[transition-state theory on r2SCAN+rVV10] bare W(110), reaction MoF6 → MoF5* + F* at a full inhibitor layer of (dimethylamino)trimethylsilane (bound by SiMe3(NMe2) → SiC5H14N* + ½ H2; 2.0 per nm²), 1.48 nm² cell, gas at 10 Pa (remark: not checked against measurements; an unconfirmed saddle; the inhibitors move aside, over an unknown barrier; with estimated vibrations): log10 of the reverse rate constant in s⁻¹ at 400 °C = 5.9, lg of the reactive collision probability at the surface at 400 °C = 0.0
[transition-state theory on r2SCAN+rVV10] SiOCH model surface of methylated a-SiO2 (2.8 Si-CH3/nm², 1.4 OH/nm²), reaction O-H* + Ru(acac)2(CO)2 → O-Ru(acac)(CO)2* + Hacac (Ru(acac)2(CO)2 = bis(acetylacetonato)dicarbonylruthenium) at a full inhibitor layer of acetic acid (bound by AcOH + OH* → C2H3O2* + H2O; 0.7 per nm²), surface cell area 1.45 nm², p = 10 Pa (remark: not checked against measurements; from a constrained structure, not a true saddle; one patch of a glass that a learned potential made; the slab may have a lower form; the top may be a constrained point on the way into the layer; with estimated vibrations): log10 of the reverse rate constant in s⁻¹ at 250 °C = 8.3, lg of the reactive collision probability at the surface at 250 °C = -17.7
[transition-state theory on optB88-vdW//r2SCAN+rVV10] clean (100)-oriented TiN surface, reaction [C4H9S]* + GaMe3 → Me* + [C4H9S]GaMe2 (GaMe3 = trimethylgallium) at a full inhibitor layer of butanethiol (bound by BuSH → C4H9S* + ½ H2; 5.6 per nm²), surface cell area 1.78 nm², p = 10 Pa (remark: not checked against measurements; from a constrained structure, not a true saddle; in the adsorbed product the ligand only bridges to the surface; the products lie above the transition state; the reference layer relaxed to a lower form; the top may be a constrained point on the way into the layer; with estimated vibrations): log10 of the reverse rate constant in s⁻¹ at 250 °C = 9.8
[transition-state theory on r2SCAN+rVV10] bare Pt(111), reaction C2H3O2* + H2O → AcOH + OH* at a full inhibitor layer of acetic acid (bound by AcOH → C2H3O2* + ½ H2; 7.2 per nm²), 1.67 nm² cell, gas at 10 Pa (remark: this method missed its lab check on layers' densities and losses; a higher saddle may lie on the way): log10 of the reverse rate constant in s⁻¹ at 250 °C = 7.4, lg of the reactive collision probability at the surface at 250 °C = -7.0
[transition-state theory on HSE06-D3(BJ)//r2SCAN+rVV10] Cl/NH-terminated β-Si3N4(0001) (6.0 Cl nm⁻², 6.0 NH nm⁻²), reaction MoF6 → MoF5(Cl)* + F* (in which the surface's Si-Cl bond parts, with what it took from the surface in brackets), surface cell area 1.50 nm², p = 10 Pa (remark: r2SCAN+rVV10 missed its lab check on sticking probabilities; a product has no bond to the surface, and might desorb): log10 of the reverse rate constant in s⁻¹ at 250 °C = -10.6
[transition-state theory on HSE06-D3(BJ)//r2SCAN+rVV10] amorphous InGaZnO4 with 6.9×10¹⁴ OH/cm², reaction Ru(PhEt)(Et-chd) → Ru(PhEt)* + Et-chd (Ru(PhEt)(Et-chd) = (1-ethyl-1,4-cyclohexadiene)(ethylbenzene)ruthenium), surface cell area 1.16 nm², p = 10 Pa (remark: r2SCAN+rVV10 missed its lab check on sticking probabilities; a lower path may exist; one patch of a glass that a learned potential made; the saddle may be that of another motion; the slab has a lower form; with estimated vibrations): log10 of the reverse rate constant in s⁻¹ at 250 °C = 5.3, lg of the reactive collision probability at the surface at 250 °C = -9.3
[transition-state theory on r2SCAN+rVV10] clean Mo(110), reaction Hf(MeCp)2Me2 → HfC12H13* + H* + CH3* + CH3* (in which further bonds part too; Hf(MeCp)2Me2 = dimethylbis(methylcyclopentadienyl)hafnium), surface cell area 1.12 nm², p = 10 Pa (remark: this method missed its lab check on sticking probabilities; a higher saddle may lie on the way; crowded by its periodic images; other bonds change too): log10 of the reverse rate constant in s⁻¹ at 250 °C = -3.4, lg of the reactive collision probability at the surface at 250 °C = 0.0
[transition-state theory on optB88-vdW//r2SCAN+rVV10] Cl-capped silicon (100)-(2×1) surface, one Cl on each atom of the dimers, reaction RuO4 → RuO3* + O* (opening one of the surface's Si-Si bonds, with one of its O inserted into a bond of the surface), surface cell area 1.18 nm², p = 10 Pa (remark: r2SCAN+rVV10 missed its lab check on sticking probabilities; a higher saddle may lie on the way; a lower, reacted state exists; a structure isn't fully relaxed; the product isn't quite the equation's): log10 of the reverse rate constant in s⁻¹ at 250 °C = 7.8
[transition-state theory on r2SCAN+rVV10] a-Si2N2O with NH2, OH and NH surface densities of 1.7, 3.4 and 3.4 nm⁻², reaction N-H* + MoCl5 → N-MoCl4* + HCl, surface cell area 1.18 nm², p = 10 Pa (remark: this method missed its lab check on sticking probabilities; its edge-sharing tetrahedra may be unusually reactive; one patch of a glass that a learned potential made; the adsorbed by-product has given its proton to another atom; the slab has a lower form; with estimated vibrations): log10 of the reverse rate constant in s⁻¹ at 250 °C = 2.4
[transition-state theory on r2SCAN+rVV10] amorphous MoO3 with 4.1 OH per nm² (a model of molybdenum's native oxide), carrying the product of Mo(MeCp)(CO)2(NO) → Mo(MeCp)(CO)(NO)* + CO, reaction Mo(MeCp)(CO)(NO)* + H2 → MoH(MeCp)(CO)(NO)* + H* (with that H on an atom that held the fragment, with further changes of bonds), 1.46 nm² cell, gas at 10 Pa (remark: not checked against measurements; a spin crossing wasn't calculated; one patch of a glass that a learned potential made; other bonds change too; the precursor's own reaction is doubtful): log10 of the reverse rate constant in s⁻¹ at 250 °C = 1.6
[transition-state theory on r2SCAN+rVV10] clean Ru(0001), reaction Ru(tmm)(CO)3 → Ru(tmm)(CO)2* + CO* (Ru(tmm)(CO)3 = tricarbonyl(trimethylenemethane)ruthenium) at a full inhibitor layer of dichlorodimethylsilane (bound by SiMe2Cl2 → SiC2H5Cl2* + ½ H2; 2.5 per nm²), less one molecule per cell,, surface cell area 1.57 nm², p = 10 Pa (remark: not checked against measurements; the inhibitors move aside, over an unknown barrier; with estimated vibrations): log10 of the reverse rate constant in s⁻¹ at 250 °C = 11.4, lg of the reactive collision probability at the surface at 250 °C = 0.0
[transition-state theory on rev-vdW-DF2//r2SCAN+rVV10] amorphous WO3 with 4.1 OH per nm² (a model of tungsten's native oxide), carrying the product of O-H* + Ru(cymene)(chd) → O-Ru(chd)(cymene·H)*, reaction Ru(chd)(cymene·H)* + H2 → RuH(chd)* + cymene·H2 (with further changes of bonds), surface cell area 1.46 nm², p = 10 Pa (remark: not checked against measurements; a lower path may exist; one patch of a glass that a learned potential made; other bonds change too): log10 of the reverse rate constant in s⁻¹ at 250 °C = 4.2
[transition-state theory on rev-vdW-DF2//r2SCAN+rVV10] rutile SnO2(110) with 4.7 nm⁻² terminal OH and 4.7 nm⁻² bridging OH, reaction O-H* + MoF6 → O-MoF5* + HF, surface cell area 1.29 nm², p = 10 Pa (remark: this method missed its lab check on sticking probabilities; a lower path may exist; a proton moves first, over the path's highest saddle; other bonds change too; sensitive to the slab's thickness): log10 of the reverse rate constant in s⁻¹ at 250 °C = 10.0, lg of the reactive collision probability at the surface at 250 °C = -3.8
[transition-state theory on rev-vdW-DF2//r2SCAN+rVV10] hydroxylated monoclinic HfO2(-111) surface with 2.3 terminal and 2.3 bridging OH groups per nm², reaction [C4H9S]* + HfCl4 → Cl* + [C4H9S]HfCl3* at a full inhibitor layer of butanethiol (bound by BuSH + OH* → C4H9S* + H2O; 3.8 per nm²), surface cell area 1.31 nm², p = 10 Pa (remark: not checked against measurements; from a constrained structure, not a true saddle; in the adsorbed product the ligand only bridges to the surface; the top may be a constrained point on the way into the layer; the top of the way in, as none of the reaction's own was located; with estimated vibrations): log10 of the reverse rate constant in s⁻¹ at 250 °C = 1.9
[transition-state theory on r2SCAN+rVV10] bare Cu(111), reaction Al(iBu)3 → AlC8H18* + C4H8* + H* (in which further bonds part too; Al(iBu)3 = triisobutylaluminium), 1.48 nm² cell, gas at 10 Pa (remark: this method missed its lab check on sticking probabilities; a lower path may exist; other bonds change too): log10 of the reverse rate constant in s⁻¹ at 250 °C = 1.2
[transition-state theory on rev-vdW-DF2//r2SCAN+rVV10] disordered RuO2 on Ru(0001) with an OH density of 3.8 nm⁻² (ruthenium native-oxide model), reaction AlMe2(OiPr) → AlMe(OiPr)* + Me* (AlMe2(OiPr) = isopropoxodimethylaluminium), surface cell area 1.57 nm², p = 10 Pa (remark: this method missed its lab check on sticking probabilities; a higher saddle may lie on the way; a lower, reacted state exists; a structure isn't fully relaxed; its electronic state is in doubt; one patch of a glass that a learned potential made; the reference surface relaxed to a lower form): log10 of the reverse rate constant in s⁻¹ at 250 °C = 7.9
[transition-state theory on rev-vdW-DF2//r2SCAN+rVV10] amorphous Al2O3 with 7.2×10¹⁴ OH/cm², reaction O-H* + SiH4 → O-SiH3* + H2, surface cell area 1.11 nm², p = 10 Pa (remark: this method missed its lab check on sticking probabilities; a higher saddle may lie on the way; an unconfirmed saddle; an upper limit; from a constrained structure, not a true saddle; one patch of a glass that a learned potential made; other bonds change too; the slab has a lower form): log10 of the reverse rate constant in s⁻¹ at 250 °C = 1.1
[transition-state theory on optB88-vdW//r2SCAN+rVV10] pristine C54-TiSi2(001), reaction Hf(NMe2)4 → C8H23HfN4* + H* (by C-H scission; Hf(NMe2)4 = tetrakis(dimethylamido)hafnium) at a full inhibitor layer of butanethiol (bound by BuSH → C4H9S* + H*; 5.1 per nm²), surface cell area 1.57 nm², p = 10 Pa (remark: not checked against measurements; a higher saddle may lie on the way; a product has no bond to the surface, and might desorb; an unconfirmed saddle; the slab has a lower form; with estimated vibrations): log10 of the reverse rate constant in s⁻¹ at 250 °C = 0.6
[transition-state theory on rev-vdW-DF2//r2SCAN+rVV10] θ-TaN(0001) with a complete NH layer occupying the sites of the next N layer, reaction N-H* + MoO2Cl2 → N-MoOCl2(OH)*, surface cell area 0.89 nm², p = 10 Pa (remark: this method missed its lab check on sticking probabilities; a structure isn't fully relaxed; its electronic state is in doubt): log10 of the reverse rate constant in s⁻¹ at 250 °C = -0.6
[transition-state theory on rev-vdW-DF2//r2SCAN+rVV10] wurtzite CoO(0001) with 5.7 bridging OH per nm² (a model of cobalt's native oxide), reaction Hf(NO3)4 → Hf(NO3)3* + NO3*, 1.40 nm² cell, gas at 10 Pa (remark: this method missed its lab check on sticking probabilities; a lower path may exist; this method nearly closes the oxide's gap): log10 of the reverse rate constant in s⁻¹ at 250 °C = 0.7
[transition-state theory on optB88-vdW//r2SCAN+rVV10] hydroxylated hexagonal La2O3(0001), with 10.0 OH per nm², reaction MoF6 → MoF5* + F*, 1.20 nm² cell, gas at 10 Pa (remark: r2SCAN+rVV10 missed its lab check on sticking probabilities; other bonds change too; the slab has a lower form; the surface has many forms, and lower ones may exist): log10 of the reverse rate constant in s⁻¹ at 250 °C = 4.9